Calculated properties

Sr₂CdO₃ (strontium cadmium oxide) (space group Immm, no. 71), Fᵢ×, 30-atom cell by r²SCAN → total spin moment per cell 1 Bohr magnetons, max. atomic spin moment ms 0.393 Bohr magnetons
FeCl4 (space group Cmmm), neutral Fe-on-Cl antisite (1-fold site), 30-atom cell by optB88-vdW (remark: doubtful: the moment doesn't fit the electron count, so bands are partly filled on this k-mesh) → total spin moment per cell 3.893 Bohr magnetons, max. atomic spin moment ms 3.726 Bohr magnetons
CuPN2 (space group I-42d), Al substituting for P, 1 in 8 by r²SCAN → total spin moment per cell 2 Bohr magnetons, max. atomic spin moment ms 0.207 Bohr magnetons
AcPtI, neutral Ac vacancy in a sheet, 24-atom cell by r²SCAN (remark: doubtful) → total spin moment per cell 0.333 Bohr magnetons, max. atomic spin moment ms 0.034 Bohr magnetons
AgAuAl₂O₄ (silver gold aluminum oxide) (space group P-6m2, no. 187), Ag(Al)×, 32-atom cell by SOGGA (remark: doubtful) → total spin moment per cell 0.101 Bohr magnetons, max. atomic spin moment ms 0.035 Bohr magnetons
M-type gadolinium tantalate (space group C2/c, no. 15), F(O) (4-fold site), 6.25% F by DSH (remark: doubtful: the run may have ended in a false, metastable or unconverged electronic or spin state) → total spin moment per cell 27 Bohr magnetons
K₂CuNbS₄ (potassium copper niobium sulfide) (space group Fddd, no. 70), Zn(Cu), 1 in 4 by r2SCAN+rVV10 → total spin moment per cell 1 Bohr magnetons, max. atomic spin moment ms 0.350 Bohr magnetons
hexagonal gallium(III) sulfide (space group P6₁, no. 169), Mn(Ga) (site 1 of 2), 1 in 12 by AM05+U → total spin moment per cell 3.995 Bohr magnetons, max. atomic spin moment ms 4.486 Bohr magnetons
Pd7Ni (space group Fm-3m), Co substituting for Ni, 1 in 4 by r²SCAN (remark: doubtful) → total spin moment per cell 14.8 Bohr magnetons
LaY₃Sc₄O₁₂ (lanthanum yttrium scandium oxide) (space group Pm, no. 6), Pb(Sc) (site 2 of 2), 1 in 8 by r²SCAN → total spin moment per cell 1 Bohr magnetons, max. atomic spin moment ms 0.206 Bohr magnetons
KCr₃O₈ (potassium chromium oxide) (space group P-1, no. 2), V(Cr)× (6-fold site), 36-atom cell by r²SCAN → total spin moment per cell 3 Bohr magnetons, max. atomic spin moment ms 1.419 Bohr magnetons
monoclinic strontium orthosilicate, K(Sr) (8-fold site), 1 in 8 by PBEsol+D3(BJ) → total spin moment per cell 0.996 Bohr magnetons, max. atomic spin moment ms 0.364 Bohr magnetons
Mg₂GeSiN₄ (space group Pmn2₁, no. 31), In(Si), 1 in 4 by PBEsol+U → total spin moment per cell 0.999 Bohr magnetons, max. atomic spin moment ms 0.141 Bohr magnetons
AgNCO (space group P2₁/m, no. 11), Ca(Ag), 1 in 8 by optB88-vdW → total spin moment per cell 1 Bohr magnetons, max. atomic spin moment ms 0.361 Bohr magnetons
SrGa₄O₇ (strontium gallium oxide) (space group C2/c, no. 15), As(O) (site 4 of 4), 1 in 14 by r2SCAN+D4 → total spin moment per cell 1 Bohr magnetons, max. atomic spin moment ms 0.357 Bohr magnetons
Na2CaSnBr6 (space group R3), Mg substituting for Na (site 2 of 2), 1 in 6 by r²SCAN → total spin moment per cell 1 Bohr magnetons
Zr3GeO8 (space group I-42m), Re substituting for Zr (4-fold site), 1 in 12 by GGA-PBEsol → total spin moment per cell 1 Bohr magnetons, max. atomic spin moment ms 0.529 Bohr magnetons
scheelite-type ScVO4 (space group I41/a), Pt substituting for V, 1 in 4 by GGA-PBEsol → total spin moment per cell 1 Bohr magnetons, max. atomic spin moment ms 0.311 Bohr magnetons
Na₆Np₂O₇N (space group P1, no. 1), far pair by PBEsol+SOC (remark: doubtful: the moment doesn't fit the electron count, so bands are partly filled on this k-mesh) → total spin moment per cell 4.575 Bohr magnetons, max. atomic spin moment ms 1.548 Bohr magnetons, largest single-atom μ_orb (magnitude) 1.443 Bohr magnetons
Ba₂Ta₂O₇ (barium tantalum oxide) (space group Cmcm, no. 63), Cs(Ba) (12-fold site), 1 in 8 by LDA (remark: doubtful: the moment doesn't fit the electron count, so bands are partly filled on this k-mesh) → total spin moment per cell 0.855 Bohr magnetons, max. atomic spin moment ms 0.054 Bohr magnetons
Sr2CaWN4 (space group Pmn21), neutral N vacancy (site 1 of 3), 32-atom cell by GGA-PBEsol → total spin moment per cell 1 Bohr magnetons
Ba2CaS3 (space group P-3m1), Sb substituting for S (next to 3 Ba and 3 Ca), 1 in 12 by LDA → total spin moment per cell 0.998 Bohr magnetons, max. atomic spin moment ms 0.521 Bohr magnetons
Zr₂TiVS₈ (zirconium titanium vanadium sulfide) (space group P-3m1, no. 164), Ti(Zr)×, 36-atom cell by rVV10 → total spin moment per cell 3 Bohr magnetons
Ti₂Cr₂GaS₈ (titanium chromium gallium sulfide) (space group Imm2, no. 44), V(Ti)×, 26-atom cell by r2SCAN+rVV10 → total spin moment per cell 9.976 Bohr magnetons, max. atomic spin moment ms 2.801 Bohr magnetons
In₄GaN₅ (indium gallium nitride) (space group R3m, no. 160), Fᵢ×, 30-atom cell by GGA-PBEsol → total spin moment per cell 0.957 Bohr magnetons, max. atomic spin moment ms 0.592 Bohr magnetons
ZnBi2F12, O substituting for F (site 2 of 6) in a sheet, 8.33% O by r2SCAN+D3(BJ) → total spin moment per cell 1 Bohr magnetons, max. atomic spin moment ms 0.897 Bohr magnetons
tetragonal YOCl (space group P4/nmm), neutral Y vacancy, 24-atom cell by r2SCAN+rVV10 → total spin moment per cell 3 Bohr magnetons, max. atomic spin moment ms 0.535 Bohr magnetons
InAl3P3As (space group Cm), neutral In vacancy, 48-atom cell by PBEsol+D3(BJ) (remark: doubtful: the moment doesn't fit the electron count, so bands are partly filled on this k-mesh) → total spin moment per cell 1.907 Bohr magnetons, max. atomic spin moment ms 0.224 Bohr magnetons
Y₇FeI₁₂ (yttrium iron iodide) (space group R-3, no. 148), Sc(Y) (6-fold site), 1 in 14 by r2SCAN+rVV10 → total spin moment per cell 2 Bohr magnetons, max. atomic spin moment ms 0.899 Bohr magnetons
Ba₂LaNbO₆ (barium lanthanum niobium oxide) (space group R-3, no. 148), Ti(Nb), 1 in 4 by WC → total spin moment per cell 0.999 Bohr magnetons, max. atomic spin moment ms 0.123 Bohr magnetons
tetragonal strontium hafnate (space group I4/mcm, no. 140), Au(Hf), 1 in 8 by GGA-PBEsol (remark: doubtful) → total spin moment per cell 0.111 Bohr magnetons, max. atomic spin moment ms 0.046 Bohr magnetons
MgIn2HfO6 (space group R3), neutral In-on-Hf antisite, 40-atom cell by GGA-PBEsol → total spin moment per cell 0.999 Bohr magnetons, max. atomic spin moment ms 0.110 Bohr magnetons